Calculated properties

| crystal | system | functional | remark | computed undoped host band gap [eV] |
|---|---|---|---|---|
| AlN (P63mc) with S on 2.78% of the N sites (1.3×10²¹ cm⁻³) | periodic array of neutral dopants, at the undoped r2SCAN lattice, site symmetry m, no spin-orbit coupling | TASK on r2SCAN geometries | not checked against measurements | 5.876 |
| γ-InSe (R3m) with Zn on 2% of the In sites (3.4×10²⁰ cm⁻³) | bulk layered crystal, periodic array of neutral dopants, site beside 3 Se and 1 In (in its layer's lower half, along z), at the undoped r2SCAN+rVV10 lattice, site symmetry 3m, no spin-orbit coupling | TASK on r2SCAN+rVV10 geometries | not checked against measurements | 1.510 |
| Cd-doped γ-InSe (space group R3m), 3.12% Cd on the In sublattice, 5.3×10²⁰ cm⁻³ | no SOC, bulk layered, periodic neutral dopants at the undoped r2SCAN+rVV10 lattice constants, 3m site beside 3 Se and 1 In, lower half of the layer in z | HSE06 on r2SCAN+rVV10 geometries | not checked against measurements | 1.118 |
| rutile GeO<sub>2</sub> (P42/mnm) containing 2.2×10²¹ cm⁻³ substitutional H on O sites (3.12% site fraction) | neutral dopants arranged periodically, fixed undoped r2SCAN cell, without spin-orbit interaction | HSE06 on r2SCAN geometries | not checked against measurements | 3.719 |
| 3C-SiC (space group F-43m) with 1.56% of the Si atoms replaced by S (7.6×10²⁰ cm⁻³) | periodic doping, neutral charge state, lattice vectors held at pristine r2SCAN values, -43m symmetry at the dopant, SOC off | LAK on r2SCAN geometries | not checked against measurements | 2.134 |
| MgZnO<sub>2</sub> in space group Pmc2₁ doped to 2.6×10²¹ cm⁻³ with Cl on the O sublattice (6.25% of sites) | ordered alloy, periodic array of neutral dopants, site beside 2 Mg and 2 Zn, at the undoped r2SCAN lattice, site symmetry m, no spin-orbit coupling | HSE06 on r2SCAN geometries | not checked against measurements | 3.845 |
| bulk InP (F-43m) in which 3.12% of the phosphorus sites are occupied by chlorine (impurity density 6.1×10²⁰ cm⁻³) | periodic array of neutral dopants, at the undoped r2SCAN+rVV10 lattice, site symmetry m, no spin-orbit coupling | HSE06 on r2SCAN geometries | not checked against measurements | 1.393 |